DFT results

bismuth monoiodide [P21/m] | r²SCAN+rVV10 | volumetric mass density: 6.78 g/cc | energy relative to competing phases: 21 meV per atom | atomisation energy per atom: 2.32 eV/atom
MnGaSiN3 [Cc] | r²SCAN (remark: the magnetic order is undecided) | largest atomic magnetic moment: 3.83 μ_B | saturation magnetization: 0.00 T | energetic preference for ferromagnetism over the lowest-lying alternative ordering: -159.7 meV per magnetic atom